Simulation summary

Q: What does DFT-HSE06 give for TaTiNb4Si4 (space group P4/m)?
A: The N(E) within ~0.4 eV of EF is 0.383 states/eV per atom.